First-principles data

Within a search for hops corrected in HSE06 (with a learned potential, which alone relaxed some or all structures), LiMn2O4 (P213) (ion: Li, by: vacancy, directions: 1) is found to have a HSE06 migration energy for vacancy-mediated Li diffusion along the most favorable pathway of 0.76 eV.